DFT results

1. monoclinic K2TaNbO6 [Pm, monoclinic]: PBE (remark: doubtful) hole mass (harmonic mean over directions) 1.473 m_e
2. monoclinic CdSnO3 [C2/m, monoclinic]: LDA (remark: doubtful) hole mass (harmonic mean over directions) 3.625 m_e
3. orthorhombic ordered W0.75Mo0.25O3 [Pmm2, orthorhombic], (001) in-plane biaxial strain of -4.5%, no out-of-plane cell relaxation: PBE (remark: doubtful: the gap is so narrow that the bands may be inverted) hole mass (harmonic mean over directions) 1.479 m_e
4. monoclinic Sn2Ge2SeTe3 [Cm, monoclinic], uniaxially strained by -1.5% along [001]: GLLB-SC hole mass (harmonic mean over directions) 0.252 m_e
5. tetragonal ordered Na2S0.5Se0.5 [P4/mmm, tetragonal]: PBEsol (remark: doubtful) hole mass (harmonic mean over directions) 0.825 m_e
6. orthorhombic tridymite (SiO2) [C222_1, orthorhombic]: GLLB-SC (remark: doubtful) hole mass (harmonic mean over directions) 3.269 m_e
7. triclinic Si3GeN4SeO [P1, triclinic]: revTPSS (remark: doubtful) hole mass (harmonic mean over directions) 1.790 m_e
8. baddeleyite TiO2, (001) in-plane biaxial strain of +1.6%, no out-of-plane cell relaxation: PBEsol (remark: doubtful) hole mass (harmonic mean over directions) 2.435 m_e [experiment: unstrained TiO2 (anatase, I41/amd): hole mass 0.8 m_e]
9. rhombohedral YSc2Al2N5 [R-3m, rhombohedral]: PBEsol hole mass (harmonic mean over directions) 0.434 m_e
10. rhombohedral B6N5P [R32, rhombohedral], pressurized to 2 GPa: optB88-vdW hole mass (harmonic mean over directions) 0.467 m_e
11. Hf2SiN4 [Imma]: PBE hole mass (harmonic mean over directions) 0.599 m_e
12. Al2CaS4 [Fd-3m]: PBE hole mass (harmonic mean over directions) 1.820 m_e
13. rhombohedral KNCO [R3m, rhombohedral]: LDA (remark: doubtful) hole mass (harmonic mean over directions) 2.567 m_e
14. tetragonal Na2TaNbO6 [P4/mmm, tetragonal]: RPBE (remark: doubtful) hole mass (harmonic mean over directions) 1.674 m_e
15. tetragonal Pb2ZrTiO6 [P4/mmm, tetragonal]: PBEsol hole mass (harmonic mean over directions) 0.427 m_e
16. rutile NiF2, biaxially strained by +1.6% in the (001) plane: PBEsol+U (remark: doubtful) hole mass (harmonic mean over directions) 2.181 m_e
17. PtPdS4, sheet, -3% biaxial strain in its plane: rev-vdW-DF2 (remark: doubtful) hole mass (harmonic mean over directions) 2.145 m_e
18. trigonal MgCdZn2S4 [P3m1, trigonal], uniaxial [11-20] strain of +1.5%, laterally clamped: PBE hole mass (harmonic mean over directions) 0.522 m_e, energy relative to the unstrained cell 1.153 meV/atom, uniaxial stress, positive in tension 1.367 GPa
19. tetragonal B2PN [P-4m2, tetragonal]: PBE+D3 hole mass (harmonic mean over directions) 0.281 m_e
20. monoclinic Ga5AlP5As [Cm, monoclinic], biaxially strained by -0.5% in the (001) plane: vdW-DF2 hole mass (harmonic mean over directions) 0.240 m_e
21. rhombohedral ordered MgS0.5Te0.5 [R3m, rhombohedral]: RPBE (remark: doubtful) hole mass (harmonic mean over directions) 0.470 m_e
22. GeSSe [P3m1]: LAK (remark: doubtful) hole mass (harmonic mean over directions) 0.536 m_e
23. LaYLu2O6 [Pm], +1% uniaxial strain along [100]: PBE hole mass (harmonic mean over directions) 1.106 m_e, energy relative to the unstrained cell 0.440 meV/atom, uniaxial stress, positive in tension 1.156 GPa
24. monoclinic ordered Ge0.125Si0.875C [Pm, monoclinic], in the unit cell of SnSi7C8: r2SCAN hole mass (harmonic mean over directions) 0.607 m_e